First-principles data

wurtzite AlN (P63mc), Ta on Al's site, charge -1, spin 3/2, about Cs symmetry, nucleus: Al with 4 N at 1.86 to 1.95 Å, 2.93 Å from the atom with the most spin, mean of 2 alike by DD-PBE0 on HSE06 geometries (remark: sensitive to the k-mesh; the isotropic part lacks core polarization) → isotropic component of the aluminum-27 hyperfine interaction 1.98 MHz, ²⁷Al anisotropic hyperfine constant b (A∥ = a + 2b) 2.62 MHz
α-Al₂O₃, nearest-neighbor Y_Al–Zr_Al pair, charge -1, spin 1, about C1 symmetry, nucleus: Al with 6 O at 1.73 to 2.05 Å, 3.64 Å from the atom with the most spin by PBEsol on HSE06 geometries (remark: the isotropic part lacks core polarization) → isotropic component of the aluminum-27 hyperfine interaction 12.0 MHz, ²⁷Al anisotropic hyperfine constant b (A∥ = a + 2b) 0.69 MHz